Simulation summary

| compound | symmetry | system | functional | remark | result |
|---|---|---|---|---|---|
| alpha-quartz SiO2 | P3221 | C on Si's site next to interstitial Li, charge 0, C1 symmetry, local vibrational mode: the 3rd highest of 3, in a phonon gap | HSE06 at r2SCAN's lattice | its lab check passed, but had no case like this; may lie within the host's longitudinal optical band | harmonic vibrational wavenumber 898 cm^-1 |
| Si(111) slab with H atoms on the remaining surface sites | - | band of the rock of PH2 bonded to Si (one mode per cell) at the reacting site after the step PH3(g) → PH2* + H* (at two neighbouring top atoms (bare Si and bare Si)), 1.2 nm² surface cell | r2SCAN+rVV10 | the product may have lower forms | ω_harm 688 cm^-1; harmonic vibrational frequency upon H-to-D isotopic substitution 510 cm^-1 |